DFT results

Ti8CoPd3 (P4/mmm), +2% biaxial strain in the (110) plane
functional: GGA-PBEsol
N(E) within ~0.4 eV of E_F: 0.847 states/eV per atom
spin polarisation of the electronic states near the Fermi level: -0.54 %
total energy per atom referenced to zero strain: 7.471 meV per atom
mean in-plane stress σ_∥ (positive = tensile): 4.184 GPa

TiIr2Ge (Fm-3m), on the lattice of FeIr2Ge
functional: rSCAN
calculated VBM–CBM gap: 0.00 eV

U2NiCdSn2 (P-6m2)
functional: HSE06
remark: doubtful: it includes the strain energy of another functional's geometry
ΔH_f: -0.24 eV atom⁻¹

AgCu5 (P2/m)
functional: optB86b-vdW
N(E) within ~0.2 eV of E_F: 0.275 states/eV per atom

krypton (Fm-3m)
functional: vdW-DF3-opt2
volume per atom: 44.1 Å³/atom

CdFeIr2 (Fm-3m)
functional: HSE06
total magnetic moment per atom: 1.10 μB per atom

Ti2VAu (P42/mmc)
functional: HSE06
N(E) within ~0.2 eV of E_F: 0.579 states/eV per atom
modulus of rigidity (Hill average): 99.23 GPa
Young's modulus (Voigt–Reuss–Hill average): 249.3 GPa
elastic tensor component C11: 314.3 GPa
elastic tensor component C12: 83.87 GPa
elastic tensor component C13: 95.02 GPa

CaCu2O3 (Pmmn), -0.5% biaxial strain in the (001) plane
functional: r²SCAN
volume per atom: 12.1 Å³/atom

Ir4In3Pb3 (P2/m)
functional: HSE06
volume per atom: 20.5 Å³/atom

SrCoPdO6 (P-31m), +2% uniaxial strain along [0001], other dimensions held
functional: optPBE-vdW
remark: doubtful: a missing or small moment may come from starting with too little spin, or none
N(E) within ~0.4 eV of E_F: 0.699 states/eV per atom
spin polarisation of the electronic states near the Fermi level: -21.36 %

MoFeGa (I4mm)
functional: r²SCAN
remark: doubtful
ρ: 9.437 g/cc
average nearest-neighbor distance: 2.489 Å
lattice constant a: 2.833 Å
c: 9.711 Å
mean Mo-site bond distance (CN = 13): 2.725 Å

CaLi2Ga (Fm-3m)
functional: HSE06
calculated VBM–CBM gap: 0.00 eV